Simulation summary

HSE06 (partly with r2SCAN force constants) + T-matrix and Boltzmann transport gives selenium incorporated on the nitrogen sublattice in wurtzite GaN (1×10²⁰ cm⁻³ of defects in the +1 charge state, neglecting phonon-carrier scattering) (remark: the same calculation in r2SCAN missed its lab check on dopants that give free carriers) an average inverse relaxation time for phonon-defect scattering at 1 THz (mass term only) of 0.039 ns⁻¹, an average inverse relaxation time for phonon-defect scattering at 1.5 THz (mass term only) of 0.21 ns⁻¹, an average inverse relaxation time for phonon-defect scattering at 2 THz (mass term only) of 0.72 ns⁻¹, an average inverse relaxation time for phonon-defect scattering at 3 THz (mass term only) of 5.1 ns⁻¹, an average inverse relaxation time for phonon-defect scattering at 4 THz (mass term only) of 26 ns⁻¹ and an average inverse relaxation time for phonon-defect scattering at 6 THz (mass term only) of 14 ns⁻¹. r2SCAN + T-matrix and Boltzmann transport predicts that arsenic incorporated on the silicon sublattice in 3C-SiC (1×10²⁰ cm⁻³ of defects in the +1 charge state, neglecting phonon-carrier scattering) (remark: this method missed its lab check on dopants that give free carriers) has an average inverse relaxation time for phonon-defect scattering at 2 THz (mass term only) of 0.21 ns⁻¹, an average inverse relaxation time for phonon-defect scattering at 3 THz (mass term only) of 1.4 ns⁻¹, an average inverse relaxation time for phonon-defect scattering at 4 THz (mass term only) of 6.4 ns⁻¹, an average inverse relaxation time for phonon-defect scattering at 6 THz (mass term only) of 120 ns⁻¹, an average inverse relaxation time for phonon-defect scattering at 8 THz (mass term only) of 120 ns⁻¹ and an average inverse relaxation time for phonon-defect scattering at 12 THz (mass term only) of 51 ns⁻¹.